wurtzite ZnO (P6_3mc, No. 186), lead at the zinc position, charge state 0, 1×10²⁰ defects per cm³
functional: HSE06 (partly with r2SCAN force constants) + T-matrix and Boltzmann transport
remark: the same calculation in r2SCAN missed its lab check; the longest shear waves are probably too slow
mean defect-induced phonon scattering rate at 0.5 THz: 0.20 ns⁻¹
mean defect-induced phonon scattering rate at 1 THz: 11 ns⁻¹